Ge3Si5 in Cmm2, neutral Si vacancy (site 3 of 3), 32-atom cell, Ge-rich | DFT-PBEsol | defect formation energy 3.01 eV
GeSi4C in P3m1, neutral Ge vacancy, 24-atom cell, from the pure elements | DFT-r2SCAN | defect formation energy 3.38 eV